crystal & symmetry & theory & net magnetic moment [μB per atom] \\
\hline
tetragonal B$_{2}$Ga$_{2}$Th & I4/mmm & r2SCAN meta-GGA & 0.00 \\
tetragonal Cl$_{2}$Mg & I$\bar{4}$2d & r2SCAN+rVV10 & 0.00 \\
TiRhPt2 & P4/mmm & r2SCAN meta-GGA & 0.00 \\
triclinic AgBa$_{2}$F$_{7}$ & P$\bar{1}$ & r2SCAN+rVV10 & 0.00 \\